compound	space group	case	functional	remark	result	experimental value
Cr4GeC2As	P-6m2, No. 187	-	r2SCAN meta-GGA	-	a-axis lattice constant 3.043 Å; c lattice constant 11.83 Å; mass per unit volume 6.641 g/cm^3; mean nearest-neighbour (NN) spacing 2.185 Å	-
AgCu2BiSe4	I-42m	-	DFT (PBEsol)	-	frequency of the lowest Γ-point optical mode (negative values denote imaginary frequencies) 45.41 cm^-1	-
NaCrTe2	R-3m, No. 166	-	DFT (PBEsol)	without LO-TO splitting	highest-frequency Γ mode without LO–TO splitting 239 cm^-1	-
InAlNSb	P3m1	-	DFT (PBEsol)	-	volume 21.4 Å³ per atom	-
Sc3Au2Cu	P-3m1, No. 164	-	r2SCAN meta-GGA	-	volume 18.7 Å³ per atom	-
GdVO4	P2/c, No. 13	on the lattice of GdTaO4	HSE06 hybrid DFT	-	calculated band-gap energy 3.39 eV	-
GaAl2As3	P3m1, No. 156	+1.2% biaxial strain in the (0001) plane	PET-OMat-S+D3(BJ) (machine-learned potential)	-	volume 23.2 Å³ per atom	-
Mo3Mg	Pm-3n, No. 223	-	HSE06 hybrid DFT	-	ΔEf 0.34 eV/atom	-
MnGe4S5	I4	-	DFT (PBEsol)	not the ground state	bulk modulus K 56 GPa	-
SrVSbO6	P-1, No. 2	P-1 order with 33% unlike pairs	PET-OMat-S (machine-learned potential)	-	relative energy vs. Cm ordering -35.01 meV atom⁻¹	-
VPd2Au	R-3m, No. 166	-	RPA@r2SCAN	-	ΔEf -0.16 eV/atom	-
Ti5TaSb2	P-4m2, No. 115	+2% uniaxial strain along [001], other dimensions held	AM05	doubtful: the average over energy may be far from the value at the Fermi level itself, and can even change the other way	DOS within ~0.2 eV of EF 1.588 states/eV per atom	-
BaLaFeO4	I4mm, No. 107	-	optB88-vdW	-	magnetic moment 0.55 μ_B/atom	-
Pd2Si	P63/mmc	-	r2SCAN meta-GGA	-	ΔEf -0.48 eV/atom	Pd2Si (P-62m): formation enthalpy -240 kJ/mol (298 K)
CoI3	C2/m, No. 12	+1.6% uniaxial strain along [010], other dimensions held	DFT-LDA	-	calculated band-gap energy 0.45 eV	-
In3GaAs3Sb	Amm2, No. 38	on the lattice of In3GaP3Sb	HSE06 hybrid DFT	-	calculated band-gap energy 0.77 eV	-
Ti3Sn	Pm-3m, No. 221	+3.38% shear strain between [110] and [001]	PBEsol+DMFT	-	highest long-lived on-site d-electron moment in the paramagnetic (PM) phase 0.382 μ_B; largest instantaneous d-shell moment m_inst 1.700 μ_B; ratio of the quasiparticle effective mass to the band mass 1.358	-
Cs2Hg2Se3	C2/m, No. 12	-	PET-OMAD-S (machine-learned potential)	-	volume 34.6 Å³ per atom	-
BaZnAlGa2	Imm2, No. 44	-	r2SCAN meta-GGA	-	DOS within ~0.2 eV of EF 0.338 states/eV per atom; VRH shear modulus G 37.02 GPa; polycrystalline Young's modulus (Hill) 90.53 GPa; νH 0.223; polycrystalline P-wave velocity 4.328 km/s; aggregate shear-wave velocity VS 2.586 km/s	-
BaZn2	C2/c, No. 15	-	PBEsol+D3	-	DOS within ~0.4 eV of EF 0.673 states/eV per atom	-
TaNbSe5	C2/m, No. 12	-	DFT (PBEsol)	-	ΔEf -0.38 eV/atom	-
CeAuOS	Cmme	+5.4% shear strain between [010] and [001]	OFR2	doubtful: the cells may be in different spin or electronic states, so their differences needn't come from the stated change	DOS within ~0.2 eV of EF 0.655 states/eV per atom; near-EF spin polarization 72.11 %; maximum site-projected spin moment 0.780 μ_B	-
NiAs-type BeTe	P6_3/mmc, No. 194	at 10 GPa	r2SCAN meta-GGA	-	relative volume change -10.86 %	-
Cd5Zn2S6Se	R3m	-2% uniaxial strain along [0001]	r2SCAN meta-GGA	-	volume 24.0 Å³ per atom	-